S4Te2Zr3 (P3m1, no. 156), -1% biaxial strain in the (0001) plane by rVV10 (remark: without LO-TO splitting) -> highest-frequency Γ mode without LO–TO splitting 317 1/cm
AgInY2 (P4/mmm, no. 123) by LDA (remark: without LO-TO splitting) -> highest-frequency Γ mode without LO–TO splitting 158 1/cm
Bi-I by LDA (remark: without LO-TO splitting) -> highest-frequency Γ mode without LO–TO splitting 98 1/cm [experiment: highest zone-centre phonon = 2.9 THz, or 96.7 cm⁻¹ (A7, A1g mode, pump-probe coherent phonon)]
ordered Mg0.4Cd0.6Se0.6Te0.4 (R3m, no. 160), -1.2% uniaxial strain along [0001] by r²SCAN (remark: without LO-TO splitting) -> highest-frequency Γ mode without LO–TO splitting 317 1/cm